First-principles data

compound	symmetry	functional	bulk modulus B_0 [GPa]
SnHgCu2SeS2Te	Cm, #8	PET-MAD-S 1.6 (machine-learned potential)	59
AlPt2Mo4Nb	P-4m2, #115	MACE-MPA-0 (machine-learned potential)	296
Cd3BeS2Te2	R3m, #160	PET-OMat-S (machine-learned potential)	46
VZr5	C2/m, #12	GGA-PBEsol	100
ordered Ba5Mg0.5Cd0.5	I4/mmm, #139	r²SCAN	10
Cu2BeGeSe3S	Cm, #8	GGA-PBEsol	77
GaPd2Mg	P4/mmm, #123	GGA-PBEsol	136
GaAu2Y3	P4/mmm, #123	HSE	80
Ni2CdCa2	Immm, #71	PET-OMat-S (machine-learned potential)	56
Mo2W2TiC5	P3m1, #156	MACE-MPA-0 (machine-learned potential)	375
CuIn2Pd5	I4/mmm, #139	GGA-PBEsol	168
Zn7V	Fm-3m, #225	PET-OMat-S (machine-learned potential)	80